Simulation summary

1. RhF₆* → RhF₅* + F* on Rh(111) precovered with 9.9 F/nm², surface cell area 1.01 nm²: optB88-vdW//rev-vdW-DF2 (remark: the same calculation in rev-vdW-DF2 missed its lab check on clean surfaces' barriers; it binds differently on the clean surface) ΔΔE_TS (covered − clean, each vs. gas phase) 2.57 eV
2. conversion of adsorbed CH₃CH₂OH to adsorbed CH₂CH₂OH plus adsorbed hydrogen on Ru(0001) covered beforehand by 2.9 TMM per nm², 1.02 nm² cell, tmm: trimethylenemethane: r²SCAN+rVV10//rev-vdW-DF2 (remark: the same calculation in rev-vdW-DF2 missed its lab check on clean surfaces' barriers; it binds differently on the clean surface) ΔΔE_TS (covered − clean, each vs. gas phase) 1.16 eV
3. CH₃CH₂OH(ads) → CH₃CHOH(ads) + H(ads) on Mo(110) at a (CH₃)₃CN precoverage of 2.9 nm⁻², surface cell area 1.75 nm²: rev-vdW-DF2 (remark: this method missed its lab check on clean surfaces' barriers; the clean surface's cell may differ in width) ΔΔE_TS (covered − clean, each vs. gas phase) 0.38 eV
4. reaction Ir(EtCp)(cod)* → Ir(EtCp)* + cod* on Ir(211) precovered with 1.1 (EtCp) per nm², 1.82 nm² cell, cod: 1,5-cyclooctadiene: optB88-vdW//rev-vdW-DF2 (remark: the same calculation in rev-vdW-DF2 missed its lab check on clean surfaces' barriers; the layer rearranges into a higher form than its reference, and a lower one may exist; close to its periodic image, so may depend on the cell's size; the search may have missed a lower arrangement of the layer; the clean surface was searched harder than the layer; only an estimate, as no saddle converged) ΔΔE_TS (covered − clean, each vs. gas phase) 0.82 eV
5. hydrogen loss from adsorbed Ti(CH₃)Cl₃ (Ti(CH₃)Cl₃* → Ti(CH₂)Cl₃* + H*) on the Si-terminated C54-TiSi₂(111) slab carrying 8.8 preadsorbed CH₃/nm², surface cell area 1.36 nm²: r²SCAN+rVV10//rev-vdW-DF2 (remark: the same calculation in rev-vdW-DF2 missed its lab check on clean surfaces' barriers; the surface itself rearranges; the layer rearranges into a higher form than its reference, and a lower one may exist; may include a further rebuilding of the surface; the clean surface was searched harder than the layer; it binds differently on the clean surface) ΔΔE_TS (covered − clean, each vs. gas phase) 1.73 eV
6. the reaction SiCl4* → SiCl3* + Cl* on Si-terminated CoSi2(111) precovered with 5.4 Co per nm², 1.12 nm² cell: RPBE//rev-vdW-DF2 (remark: the program warned about an electronic state; the saddle is mainly another motion than the bond's breaking; it binds differently on the clean surface) ΔΔE_TS (covered − clean, each vs. gas phase) -1.20 eV
7. reaction Ni(CH2CHCH2)(Cp)* → Ni(CH2CHCH)(Cp)* + H* on Ni/Si-terminated NiSi(111) precovered with 1.9 (Cp) per nm², surface cell area 1.54 nm²: r²SCAN+rVV10//rev-vdW-DF2 (remark: the same calculation in rev-vdW-DF2 missed its lab check on clean surfaces' barriers; the clean surface was searched harder than the layer; the clean surface's cell may differ in width) ΔΔE_TS (covered − clean, each vs. gas phase) -0.45 eV
8. reaction AlH3(N(CH3)3)* → AlH2(N(CH3)3)* + H* on Al/Ni-terminated NiAl(110) precovered with 0.6 iPr-amd per nm², 1.64 nm² cell, iPr-amd: N,N'-diisopropylacetamidinate: r²SCAN+rVV10//rev-vdW-DF2 (remark: the same calculation in rev-vdW-DF2 missed its lab check on clean surfaces' barriers; the clean surface's cell may differ in width) ΔΔE_TS (covered − clean, each vs. gas phase) 0.07 eV
9. SiH₃CH₃* → SiH₂CH₃* + H* on I-precovered, Si-terminated tetragonal MoSi₂(112) (5.6 I/nm²), surface cell area 1.24 nm²: RPBE//rev-vdW-DF2 (remark: the barrier may be far too high, as the path may not begin at the reactant's lowest pose; the surface itself rearranges; the layer rearranges into a higher form than its reference, and a lower one may exist; the search may have missed a lower arrangement of the layer; it binds differently on the clean surface) ΔΔE_TS (covered − clean, each vs. gas phase) 1.46 eV
10. SiH₂I₂* → SiH₂I* + I* on Cl-precovered, Si-terminated TaSi₂(101̄2) (9.2 Cl/nm²), surface cell area 1.53 nm²: r²SCAN+rVV10//rev-vdW-DF2 (remark: the same calculation in rev-vdW-DF2 missed its lab check on clean surfaces' barriers; the layer has a lower arrangement that the search missed; the barrier may be too high, as the path starts above the reactants' lowest state; the surface itself rearranges; counts from the reactant's rearranged layer; the top may be too high, as its layer is in a higher form than the reactant's; may include a further rebuilding of the surface; the layer is metastable; DFT didn't follow the whole path; it binds differently on the clean surface) ΔΔE_TS (covered − clean, each vs. gas phase) 3.40 eV
11. reaction SiH3CH3* → CH3* + SiH3* on Si-terminated NiSi2(111) precovered with 5.2 CH3 per nm², surface cell area 1.15 nm²: optB88-vdW//rev-vdW-DF2 (remark: the same calculation in rev-vdW-DF2 missed its lab check on clean surfaces' barriers; it binds differently on the clean surface) ΔΔE_TS (covered − clean, each vs. gas phase) 0.20 eV
12. reaction Co(CO)₄* → Co(CO)₃* + CO* on the Co/Si termination of CoSi(100) precovered by CO at 3.4 per nm², surface cell area 1.17 nm²: RPBE//rev-vdW-DF2 (remark: only an estimate, as no saddle converged; the clean surface's value is doubtful; the top lies below the separated reactants or products) ΔΔE_TS (covered − clean, each vs. gas phase) 0.47 eV
13. the reaction Sc(N(CH3)2)3* → Sc(N(CH3)2)2* + N(CH3)2* on Al/Sc-terminated Al3Sc(111) precovered with 5.4 C2H5 per nm², 2.03 nm² cell: r²SCAN+rVV10//rev-vdW-DF2 (remark: the same calculation in rev-vdW-DF2 missed its lab check on clean surfaces' barriers; the layer rearranges into a higher form than its reference, and a lower one may exist; it binds differently on the clean surface) ΔΔE_TS (covered − clean, each vs. gas phase) 3.13 eV